Computed values

Rb3Nb(O2)4 (I-42m) by r²SCAN => highest piezoelectric coupling k² for thickness-longitudinal vibration 1.4 %, maximum longitudinal piezoelectric strain coefficient 8.8 pC/N, largest e33 over all crystal orientations 0.22 C/m², largest transverse piezoelectric stress coefficient e31,f of a film clamped in plane 0.47 C/m², maximum longitudinal piezoelectric voltage coefficient 119.7 mV m/N, maximum piezoelectric energy-harvesting FOM (e31,f)²/(ε_0ε_r) 2.4 GPa
Rb3NbO4 (Pmn2_1, #31) by r²SCAN => highest piezoelectric coupling k² for thickness-longitudinal vibration 12.3 %, maximum longitudinal piezoelectric strain coefficient 45.0 pC/N, largest e33 over all crystal orientations 0.46 C/m², largest transverse piezoelectric stress coefficient e31,f of a film clamped in plane 0.60 C/m², maximum longitudinal piezoelectric voltage coefficient 559.7 mV m/N, maximum piezoelectric energy-harvesting FOM (e31,f)²/(ε_0ε_r) 6.2 GPa
BaMgF4 (Cmc2_1, #36) by r²SCAN => highest piezoelectric coupling k² for thickness-longitudinal vibration 5.5 %, maximum longitudinal piezoelectric strain coefficient 9.0 pC/N, largest e33 over all crystal orientations 0.66 C/m², largest transverse piezoelectric stress coefficient e31,f of a film clamped in plane 0.82 C/m², maximum longitudinal piezoelectric voltage coefficient 113.0 mV m/N, maximum piezoelectric energy-harvesting FOM (e31,f)²/(ε_0ε_r) 5.7 GPa
ZrSnO4 (Pnc2) by r²SCAN => highest piezoelectric coupling k² for thickness-longitudinal vibration 2.8 %, maximum longitudinal piezoelectric strain coefficient 11.2 pC/N, largest e33 over all crystal orientations 0.95 C/m², largest transverse piezoelectric stress coefficient e31,f of a film clamped in plane 1.27 C/m², maximum longitudinal piezoelectric voltage coefficient 68.3 mV m/N, maximum piezoelectric energy-harvesting FOM (e31,f)²/(ε_0ε_r) 9.7 GPa
ZnCl2 (I-42d, #122) by r2SCAN+rVV10 => highest piezoelectric coupling k² for thickness-longitudinal vibration 1.9 %, maximum longitudinal piezoelectric strain coefficient 7.2 pC/N, largest e33 over all crystal orientations 0.18 C/m², maximum longitudinal piezoelectric voltage coefficient 149.2 mV m/N, hydrostatic charge constant (dh) 0.0 pC/N, largest shear component of the piezoelectric tensor dij 21.3 pC/N
Ca2BiVO6 (Cmc2_1, #36) by r²SCAN => highest piezoelectric coupling k² for thickness-longitudinal vibration 0.0 %, maximum longitudinal piezoelectric strain coefficient 1.8 pC/N, largest e33 over all crystal orientations 0.11 C/m², largest transverse piezoelectric stress coefficient e31,f of a film clamped in plane 0.49 C/m², maximum longitudinal piezoelectric voltage coefficient 12.4 mV m/N, maximum piezoelectric energy-harvesting FOM (e31,f)²/(ε_0ε_r) 1.7 GPa
Sm3WO6(BO3) (P6_3, #173) by r²SCAN => highest piezoelectric coupling k² for thickness-longitudinal vibration 1.7 %, maximum longitudinal piezoelectric strain coefficient 4.2 pC/N, largest e33 over all crystal orientations 0.71 C/m², largest transverse piezoelectric stress coefficient e31,f of a film clamped in plane 0.51 C/m², maximum longitudinal piezoelectric voltage coefficient 31.1 mV m/N, maximum piezoelectric energy-harvesting FOM (e31,f)²/(ε_0ε_r) 2.0 GPa
InPS4 (Pc, #7) by r2SCAN+rVV10 => highest piezoelectric coupling k² for thickness-longitudinal vibration 2.7 %, maximum longitudinal piezoelectric strain coefficient 8.5 pC/N, largest e33 over all crystal orientations 0.38 C/m², largest transverse piezoelectric stress coefficient e31,f of a film clamped in plane 0.30 C/m², maximum longitudinal piezoelectric voltage coefficient 114.0 mV m/N, maximum piezoelectric energy-harvesting FOM (e31,f)²/(ε_0ε_r) 1.0 GPa
TiPN3 (Cc, #9) by r²SCAN => highest piezoelectric coupling k² for thickness-longitudinal vibration 2.0 %, maximum longitudinal piezoelectric strain coefficient 5.9 pC/N, largest e33 over all crystal orientations 0.53 C/m², largest transverse piezoelectric stress coefficient e31,f of a film clamped in plane 0.86 C/m², maximum longitudinal piezoelectric voltage coefficient 64.2 mV m/N, maximum piezoelectric energy-harvesting FOM (e31,f)²/(ε_0ε_r) 6.5 GPa
Na3VO4 (Pmn2_1, #31) by r²SCAN => highest piezoelectric coupling k² for thickness-longitudinal vibration 12.7 %, maximum longitudinal piezoelectric strain coefficient 22.0 pC/N, largest e33 over all crystal orientations 0.65 C/m², largest transverse piezoelectric stress coefficient e31,f of a film clamped in plane 0.74 C/m², maximum longitudinal piezoelectric voltage coefficient 328.5 mV m/N, maximum piezoelectric energy-harvesting FOM (e31,f)²/(ε_0ε_r) 10.3 GPa
Ga2SnSiS6 (P1, #1) by r2SCAN+rVV10 => highest piezoelectric coupling k² for thickness-longitudinal vibration 15.7 %, maximum longitudinal piezoelectric strain coefficient 52.4 pC/N, largest e33 over all crystal orientations 0.77 C/m², maximum longitudinal piezoelectric voltage coefficient 350.5 mV m/N, hydrostatic charge constant (dh) 17.1 pC/N, largest shear component of the piezoelectric tensor dij 79.3 pC/N
Zn3In2O6 (R3m, #160) by r²SCAN => highest piezoelectric coupling k² for thickness-longitudinal vibration 1.5 %, maximum longitudinal piezoelectric strain coefficient 3.9 pC/N, largest e33 over all crystal orientations 0.74 C/m², maximum longitudinal piezoelectric voltage coefficient 23.0 mV m/N, hydrostatic charge constant (dh) 2.8 pC/N, largest shear component of the piezoelectric tensor dij 3.9 pC/N
Ba3Ga3SbSi2O14 (P321, #150) by r²SCAN => highest piezoelectric coupling k² for thickness-longitudinal vibration 1.3 %, maximum longitudinal piezoelectric strain coefficient 5.0 pC/N, largest e33 over all crystal orientations 0.43 C/m², largest transverse piezoelectric stress coefficient e31,f of a film clamped in plane 0.63 C/m², maximum longitudinal piezoelectric voltage coefficient 53.5 mV m/N, maximum piezoelectric energy-harvesting FOM (e31,f)²/(ε_0ε_r) 4.4 GPa
AgPbF3 (R3c, #161) by r²SCAN => highest piezoelectric coupling k² for thickness-longitudinal vibration 7.9 %, maximum longitudinal piezoelectric strain coefficient 26.8 pC/N, largest e33 over all crystal orientations 0.88 C/m², largest transverse piezoelectric stress coefficient e31,f of a film clamped in plane 0.79 C/m², maximum longitudinal piezoelectric voltage coefficient 159.3 mV m/N, maximum piezoelectric energy-harvesting FOM (e31,f)²/(ε_0ε_r) 4.2 GPa
Na3NO4 (Cm, #8) by r²SCAN => highest piezoelectric coupling k² for thickness-longitudinal vibration 7.5 %, largest e33 over all crystal orientations 0.74 C/m²
ε-VO(PO4) (Cc, #9) by r²SCAN => highest piezoelectric coupling k² for thickness-longitudinal vibration 19.2 %, maximum longitudinal piezoelectric strain coefficient 20.4 pC/N, largest e33 over all crystal orientations 1.10 C/m², largest transverse piezoelectric stress coefficient e31,f of a film clamped in plane 0.83 C/m², maximum longitudinal piezoelectric voltage coefficient 195.7 mV m/N, maximum piezoelectric energy-harvesting FOM (e31,f)²/(ε_0ε_r) 6.7 GPa
In(SH)S (Pmn2_1, #31) by r²SCAN => highest piezoelectric coupling k² for thickness-longitudinal vibration 15.1 %, maximum longitudinal piezoelectric strain coefficient 32.6 pC/N, largest e33 over all crystal orientations 0.55 C/m², largest transverse piezoelectric stress coefficient e31,f of a film clamped in plane 0.71 C/m², maximum longitudinal piezoelectric voltage coefficient 314.7 mV m/N, maximum piezoelectric energy-harvesting FOM (e31,f)²/(ε_0ε_r) 4.9 GPa
RbTaOCl4 (P4, #75) by r2SCAN+rVV10 => highest piezoelectric coupling k² for thickness-longitudinal vibration 43.6 %, maximum longitudinal piezoelectric strain coefficient 29.0 pC/N, largest e33 over all crystal orientations 2.37 C/m², largest transverse piezoelectric stress coefficient e31,f of a film clamped in plane 0.52 C/m², maximum longitudinal piezoelectric voltage coefficient 189.4 mV m/N, maximum piezoelectric energy-harvesting FOM (e31,f)²/(ε_0ε_r) 3.7 GPa
NbO(PO4) (Cc, #9) by r²SCAN => highest piezoelectric coupling k² for thickness-longitudinal vibration 28.6 %, maximum longitudinal piezoelectric strain coefficient 19.0 pC/N, largest e33 over all crystal orientations 2.81 C/m², largest transverse piezoelectric stress coefficient e31,f of a film clamped in plane 1.16 C/m², maximum longitudinal piezoelectric voltage coefficient 108.0 mV m/N, maximum piezoelectric energy-harvesting FOM (e31,f)²/(ε_0ε_r) 7.8 GPa
HoCuSnCl6 (P3, #143) by r²SCAN => highest piezoelectric coupling k² for thickness-longitudinal vibration 2.4 %, largest e33 over all crystal orientations 0.26 C/m², largest transverse piezoelectric stress coefficient e31,f of a film clamped in plane 0.40 C/m², maximum piezoelectric energy-harvesting FOM (e31,f)²/(ε_0ε_r) 1.4 GPa, hydrostatic charge constant (dh) 6.3 pC/N, lowest eigenvalue of the piezoelectric strain tensor d_3jk (field along polar axis 3) 0.6 pC/N
chalcopyrite NaPN2 (I-42d) by r²SCAN => highest piezoelectric coupling k² for thickness-longitudinal vibration 3.3 %, maximum longitudinal piezoelectric strain coefficient 5.5 pC/N, largest e33 over all crystal orientations 0.91 C/m², largest transverse piezoelectric stress coefficient e31,f of a film clamped in plane 1.61 C/m², maximum longitudinal piezoelectric voltage coefficient 60.2 mV m/N, maximum piezoelectric energy-harvesting FOM (e31,f)²/(ε_0ε_r) 23.7 GPa
beta-B2O3 by r²SCAN => highest piezoelectric coupling k² for thickness-longitudinal vibration 2.5 %, maximum longitudinal piezoelectric strain coefficient 2.1 pC/N, largest e33 over all crystal orientations 0.75 C/m², largest transverse piezoelectric stress coefficient e31,f of a film clamped in plane 0.90 C/m², maximum longitudinal piezoelectric voltage coefficient 36.1 mV m/N, maximum piezoelectric energy-harvesting FOM (e31,f)²/(ε_0ε_r) 14.3 GPa
Cs2NaSbSe4 (I-42m, #121) by r2SCAN+rVV10 => highest piezoelectric coupling k² for thickness-longitudinal vibration 7.7 %, largest e33 over all crystal orientations 0.35 C/m², largest transverse piezoelectric stress coefficient e31,f of a film clamped in plane 0.49 C/m², maximum piezoelectric energy-harvesting FOM (e31,f)²/(ε_0ε_r) 3.6 GPa, hydrostatic charge constant (dh) 0.0 pC/N, maximum thickness-shear electromechanical coupling coefficient k² 25.3 %
Na2Li4Br3Cl3 (P1) by r²SCAN => highest piezoelectric coupling k² for thickness-longitudinal vibration 22.8 %, maximum longitudinal piezoelectric strain coefficient 61.9 pC/N, largest e33 over all crystal orientations 0.61 C/m², largest transverse piezoelectric stress coefficient e31,f of a film clamped in plane 0.67 C/m², maximum longitudinal piezoelectric voltage coefficient 598.7 mV m/N, maximum piezoelectric energy-harvesting FOM (e31,f)²/(ε_0ε_r) 6.2 GPa
Dy3CuGeSe7 (P6_3, #173) by r²SCAN => highest piezoelectric coupling k² for thickness-longitudinal vibration 21.3 %, maximum longitudinal piezoelectric strain coefficient 61.0 pC/N, largest e33 over all crystal orientations 1.49 C/m², largest transverse piezoelectric stress coefficient e31,f of a film clamped in plane 1.54 C/m², maximum longitudinal piezoelectric voltage coefficient 243.7 mV m/N, maximum piezoelectric energy-harvesting FOM (e31,f)²/(ε_0ε_r) 12.5 GPa
KNO3 (R3m) by r²SCAN => highest piezoelectric coupling k² for thickness-longitudinal vibration 14.1 %, maximum longitudinal piezoelectric strain coefficient 25.9 pC/N, largest e33 over all crystal orientations 0.29 C/m², largest transverse piezoelectric stress coefficient e31,f of a film clamped in plane 0.23 C/m², maximum longitudinal piezoelectric voltage coefficient 635.7 mV m/N, maximum piezoelectric energy-harvesting FOM (e31,f)²/(ε_0ε_r) 1.4 GPa
Li2PO2N (Cmc2_1, #36) by r²SCAN => highest piezoelectric coupling k² for thickness-longitudinal vibration 4.9 %, maximum longitudinal piezoelectric strain coefficient 5.0 pC/N, largest e33 over all crystal orientations 0.90 C/m², maximum longitudinal piezoelectric voltage coefficient 66.5 mV m/N, hydrostatic charge constant (dh) 0.4 pC/N, largest shear component of the piezoelectric tensor dij 6.6 pC/N
Ba3Sr2CaO6 (Pmm2, #25) by r²SCAN => highest piezoelectric coupling k² for thickness-longitudinal vibration 5.1 %, maximum longitudinal piezoelectric strain coefficient 13.5 pC/N, largest e33 over all crystal orientations 1.36 C/m², largest transverse piezoelectric stress coefficient e31,f of a film clamped in plane 0.90 C/m², maximum longitudinal piezoelectric voltage coefficient 47.6 mV m/N, maximum piezoelectric energy-harvesting FOM (e31,f)²/(ε_0ε_r) 2.9 GPa
rhombohedral KNbO3 by r²SCAN => highest piezoelectric coupling k² for thickness-longitudinal vibration 56.2 %, largest e33 over all crystal orientations 7.36 C/m²
Zr3GeO8 (I-42m, #121) by r²SCAN => highest piezoelectric coupling k² for thickness-longitudinal vibration 6.1 %, maximum longitudinal piezoelectric strain coefficient 31.8 pC/N, largest e33 over all crystal orientations 1.96 C/m², largest transverse piezoelectric stress coefficient e31,f of a film clamped in plane 3.99 C/m², maximum longitudinal piezoelectric voltage coefficient 104.6 mV m/N, maximum piezoelectric energy-harvesting FOM (e31,f)²/(ε_0ε_r) 56.8 GPa
Na2SiO3 (Cmc2_1, #36) by r²SCAN => highest piezoelectric coupling k² for thickness-longitudinal vibration 4.3 %, maximum longitudinal piezoelectric strain coefficient 5.7 pC/N, largest e33 over all crystal orientations 0.56 C/m², largest transverse piezoelectric stress coefficient e31,f of a film clamped in plane 0.36 C/m², maximum longitudinal piezoelectric voltage coefficient 96.1 mV m/N, maximum piezoelectric energy-harvesting FOM (e31,f)²/(ε_0ε_r) 2.2 GPa
Na2CdSnS4 (Pc) by r²SCAN => highest piezoelectric coupling k² for thickness-longitudinal vibration 8.9 %, maximum longitudinal piezoelectric strain coefficient 29.2 pC/N, largest e33 over all crystal orientations 0.51 C/m², largest transverse piezoelectric stress coefficient e31,f of a film clamped in plane 0.65 C/m², maximum longitudinal piezoelectric voltage coefficient 341.5 mV m/N, maximum piezoelectric energy-harvesting FOM (e31,f)²/(ε_0ε_r) 6.0 GPa